Computed values

Calculations on the reaction HfCl4 → HfCl3* + Cl* at a full inhibitor layer of 1-hexene (bound by BuCHCH2 → C6H11* + ½ H2; 2.7 per nm²), less one molecule per cell, on Cu (111), bare (slab cell with a surface area of 1.48 nm²) with r2SCAN+rVV10 (remark: the inhibitors move aside, over an unknown barrier) yield a reacting Hf-Cl distance at the transition state of 3.37 Å, a reacting Hf-Cu distance at the transition state of 2.96 Å and a reacting Cl-Cu distance at the transition state of 2.35 Å. Calculations on (1-ethyl-1,4-cyclohexadiene)(ethylbenzene)ruthenium adsorbed on Al₂O₃ (amorphous, bare surface) (slab cell with a surface area of 1.11 nm²) with HSE06-D3(BJ)//r2SCAN+rVV10 (remark: not checked against measurements; crowded by its periodic images; includes a rearrangement of the surface; one patch of a glass that a learned potential made) yield a molecular adsorption energy (negative if bound) of -1.98 eV. Calculations on the reaction Hf(NMe2)4 → C8H23HfN4* + H* (by C-H scission; Hf(NMe2)4 = tetrakis(dimethylamido)hafnium) at a full inhibitor layer of 1-hexene (bound by BuCHCH2 → C6H11* + ½ H2; 3.4 per nm²), less one molecule per cell, on bare W(110) (1.48 nm² cell, gas at 10 Pa) with transition-state theory on r2SCAN+rVV10 (remark: not checked against measurements; with estimated vibrations) yield a Arrhenius activation energy of the reaction from the adsorbed state (250 °C) of 0.72 eV, a log10 of the prefactor of the reaction from the adsorbed state in s⁻¹ (250 °C) of 8.5, a log10 of the rate constant of the reaction from the adsorbed state in s⁻¹ (250 °C) of 1.6, a log10 of the reverse rate constant in s⁻¹ (250 °C) of 6.0 and a log10 of the reaction probability per collision (250 °C) of -9.5. With transition-state theory on r2SCAN+rVV10, we obtain for the reaction [C4H12O3Si]* + Ru(tmm)(CO)3 → [C4H12O3Si]Ru(tmm)(CO)2* + CO (Ru(tmm)(CO)3 = tricarbonyl(trimethylenemethane)ruthenium) at a full inhibitor layer of butyltrihydroxysilane (bound by Si(nBu)(OH)3 → SiC4H11O3* + ½ H2; 5.1 per nm²) on Ru (0001), bare (1.57 nm² surface unit cell, gas-phase pressure of 10 Pa) (remark: not checked against measurements; from a constrained structure, not a true saddle; the final products' energy is unknown; with estimated vibrations) a log10 of the net rate per site in s⁻¹, ignoring competing reactions (150 °C) of -52.8, a log10 of the net rate per site in s⁻¹, ignoring competing reactions (250 °C) of -43.0 and a log10 of the net rate per site in s⁻¹, ignoring competing reactions (350 °C) of -36.3. With optB88-vdW//r2SCAN+rVV10, we obtain for the reaction O-[C3H9Si]* + Hf(NMe2)4 → O-Hf(NMe2)3* + [C3H9Si]NMe2 (Hf(NMe2)4 = tetrakis(dimethylamido)hafnium) at a full inhibitor layer of (dimethylamino)trimethylsilane (bound by SiMe3(NMe2) + H* → SiC3H9* + C2H7N; 2.8 per nm²), less one molecule per cell, on hydroxylated wurtzite ZnO(0001) (5.6 bridging OH/nm²) (slab cell with a surface area of 1.44 nm²) (remark: not checked against measurements; an unconfirmed saddle; the polar slab has an unscreened field) a transition-state energy (relative to the separated reactants) of -0.29 eV and an activation barrier (from the adsorbed state) of 1.48 eV. Calculations on the reaction Hf(NMe2)4 → Hf(NMe2)3* + NMe2* (Hf(NMe2)4 = tetrakis(dimethylamido)hafnium) at a full inhibitor layer of aniline (bound by aniline → C6H6N* + H*; 1.7 per nm²), less one molecule per cell, on HfO₂ (amorphous, bare surface) (1.19 nm² surface unit cell, gas-phase pressure of 10 Pa) with transition-state theory on optB88-vdW//r2SCAN+rVV10 (remark: not checked against measurements; from a constrained structure, not a true saddle; one patch of a glass that a learned potential made; other bonds change too; the constraint may raise the top; the reference layer relaxed to a lower form; with estimated vibrations) yield a log10 of the reverse rate constant in s⁻¹ (250 °C) of -5.7. Calculations on the reaction GaMe3 → GaMe2* + Me* (GaMe3 = trimethylgallium) at a full inhibitor layer of butanethiol (bound by BuSH → C4H9S* + ½ H2; 5.6 per nm²), less one molecule per cell, on clean TiN(100) surface (slab cell with a surface area of 1.78 nm²) with r2SCAN+rVV10 (remark: not checked against measurements; from a constrained structure, not a true saddle; the inhibitors move aside, over an unknown barrier; the reference layer relaxed to a lower form) yield a transition-state energy (relative to the separated reactants) of 0.57 eV, an activation barrier (from the adsorbed state) of 0.99 eV and a shift of the transition-state energy by the inhibitor (inhibited less uninhibited surface, each at its best site) of 0.76 eV. Calculations on the reaction Ru(dmbd)(CO)3 → Ru(dmbd)(CO)2* + CO* (Ru(dmbd)(CO)3 = tricarbonyl(2,3-dimethylbutadiene)ruthenium) on clean NiAl(110) surface (0.92 nm² surface unit cell, gas-phase pressure of 10 Pa) with transition-state theory on optB88-vdW//r2SCAN+rVV10 (remark: r2SCAN+rVV10 missed its lab check on sticking probabilities; a higher saddle may lie on the way; the adsorbed molecule has a nearly broken bond; the product can fall back, so it assumes a further step that takes 1 s) yield a log10 of the net rate per site in s⁻¹, ignoring competing reactions (150 °C) of 4.2, a log10 of the net rate per site in s⁻¹, ignoring competing reactions (250 °C) of 2.0, a log10 of the net rate per site in s⁻¹, ignoring competing reactions (350 °C) of -1.0 and a log10 of the net rate per site in s⁻¹, ignoring competing reactions (450 °C) of -3.1. Calculations on H2 adsorbed on a full inhibitor layer of aniline (bound by aniline → C6H6N* + H*; 1.4 per nm²) on dried amorphous SiO2, with strained, exposed Si and 1.4 free OH per nm² (1.45 nm² cell) with r2SCAN+rVV10 (remark: this method missed its lab check on layers' densities and losses; one patch of a glass that a learned potential made; the slab has a lower form) yield a molecular adsorption energy (negative if bound) of -0.07 eV. Calculations on tetrakis(ethylmethylamido)hafnium adsorbed on amorphous Si₃N₄ with 4.3 × 10¹⁴ F/cm² and 4.3 × 10¹⁴ NH/cm² (slab cell with a surface area of 1.16 nm²) with transition-state theory on ωB97M-V//r2SCAN+rVV10 (remark: not checked against measurements; crowded by its periodic images; one patch of a glass that a learned potential made; the slab has a lower form) yield a Arrhenius activation energy of molecular desorption (250 °C) of 1.34 eV, a log10 of the rate constant of molecular desorption in s⁻¹ (150 °C) of 5.6, a log10 of the rate constant of molecular desorption in s⁻¹ (250 °C) of 8.6, a log10 of the rate constant of molecular desorption in s⁻¹ (350 °C) of 10.7 and a log10 of the rate constant of molecular desorption in s⁻¹ (450 °C) of 12.1. Calculations on the reaction InCp → C5H4In* + H* (by C-H scission; InCp = (cyclopentadienyl)indium) at a full inhibitor layer of butanethiol (bound by BuSH → C4H9S* + ½ H2; 5.9 per nm²), less one molecule per cell, on Mo (110), bare (slab cell with a surface area of 1.54 nm²) with r2SCAN+rVV10 (remark: not checked against measurements; from a constrained structure, not a true saddle; the top may be a constrained point on the way into the layer) yield a transition-state energy (relative to the separated reactants) of 0.22 eV and a shift of the transition-state energy by the inhibitor (inhibited less uninhibited surface, each at its best site) of 2.60 eV. With HSE06-D3(BJ)//r2SCAN+rVV10, we obtain for bis(ethylcyclopentadienyl)ruthenium adsorbed on a full inhibitor layer of 3-hexyne (bound by hexyne + H* → C6H11*; 2.8 per nm²), less one molecule per cell, on wurtzite CoO(0001) with 5.7 bridging OH per nm² (a model of cobalt's native oxide) (1.40 nm² cell) (remark: not checked against measurements) a molecular adsorption energy (negative if bound) of -0.92 eV.